First-principles data

According to HSE06, monoclinic ordered Cd0.25Zn0.75S0.75Te0.25 (Cm, No. 8) has a computed width of the largest electronic gap close to EF of 1.207 eV and a computed HOMO-LUMO energy gap ΔEHL of 1.207 eV.